[transition-state theory on RPBE//r2SCAN+rVV10] Ge(111), with one H on each top Ge atom, etch step (*Ge)GeCl3 + HF(g) → *GeH + GeCl3F(g) (HF breaking the last Ge-Ge back bond), 1.25 nm² cell (remark: r2SCAN+rVV10 missed its lab check on barriers): log10 of the rate of crossing the barrier in s⁻¹ (from the gas at 1 Torr, per free site, 25 °C) = -32.8, log10 of the rate of crossing the barrier in s⁻¹ (from the gas at 1 Torr, per free site, 250 °C) = -17.6, log10 of the rate of crossing the barrier in s⁻¹ (from the gas at 1 Torr, per free site, 600 °C) = -9.4
[transition-state theory on HSE06-D3(BJ)//r2SCAN+rVV10] hydrogen-passivated silicon (110) surface outside the reaction site, reaction C2H4(g) → C2H4* (addition to dangling bonds; one C atom bonds to each site) at two top atoms that face each other across a trough (bare Si and bare Si), surface cell area 1.25 nm² (remark: r2SCAN+rVV10 missed its lab check on barriers; the saddle may be that of another motion): log10 of the rate of crossing the barrier in s⁻¹ (from the gas at 1 Torr, per free site, 400 °C) = 4.8, log10 of the rate of crossing the barrier in s⁻¹ (from the gas at 1 Torr, per free site, 600 °C) = 4.3, log10 of the rate of crossing the barrier in s⁻¹ (from the gas at 1 Torr, per free site, 800 °C) = 4.0, log10 of the rate of crossing the barrier in s⁻¹ (from the gas at 1 Torr, per free site, 1000 °C) = 3.8, log10 of the rate constant of crossing the barrier in s⁻¹ (from the adsorbed state, 400 °C) = 9.5, log10 of the rate constant of crossing the barrier in s⁻¹ (from the adsorbed state, 600 °C) = 10.1
[transition-state theory on rev-vdW-DF2//r2SCAN+rVV10] α-cristobalite SiO2(101) surface with 4.9 single silanol groups/nm², reaction Si-O-H* + InMe3 → Si-O-InMe2* + CH4 (next cycle's ligand exchange; following O-H* + SiCl4 → O-SiCl3* + HCl and then O-SiCl3* + H2O → O-SiCl2(OH)* + HCl and then O-SiCl2(OH)* + H2O → O-SiCl(OH)2* + HCl and then O-SiCl(OH)2* + H2O → O-Si(OH)3* + HCl; the grafted Si is bonded to one O of the surface), 1.63 nm² surface cell (remark: r2SCAN+rVV10 missed its lab check on barriers): log10 of the rate of crossing the barrier in s⁻¹ (from the gas at 1 Torr, per free site, 100 °C) = 3.2, log10 of the rate of crossing the barrier in s⁻¹ (from the gas at 1 Torr, per free site, 200 °C) = 2.7, log10 of the rate of crossing the barrier in s⁻¹ (from the gas at 1 Torr, per free site, 300 °C) = 2.4, log10 of the rate of crossing the barrier in s⁻¹ (from the gas at 1 Torr, per free site, 400 °C) = 2.2, log10 of the rate constant of crossing the barrier in s⁻¹ (from the adsorbed state, 100 °C) = 6.2, log10 of the rate constant of crossing the barrier in s⁻¹ (from the adsorbed state, 200 °C) = 7.5